Calculated properties

elementary step HCOOH* → CHOH* + O* on CH2CHCH2-covered Ir(211) with 1.8 preadsorbed CH2CHCH2 per nm², 1.09 nm² cell / rev-vdW-DF2 / O-C bond length in the transition state (breaking bond): 1.95 Å / abs(ν_imag) at the TS, rigid slab: 346 cm-1 / Q_ads^TS (Bader, net): -0.63 e / zero-point energy correction to the forward activation energy: -0.03 eV
loss of one O atom from adsorbed HCOOH to the Rh(211) surface, leaving CHOH* and O*, at a chlorine precoverage of 5.6 atoms per nm², 1.07 nm² cell / rev-vdW-DF2 (remark: the barrier may be too high, as the path starts above the reactants' lowest state) / O-C bond length in the transition state (breaking bond): 2.02 Å / abs(ν_imag) at the TS, rigid slab: 273 cm-1 / Q_ads^TS (Bader, net): -0.46 e / zero-point energy correction to the forward activation energy: -0.05 eV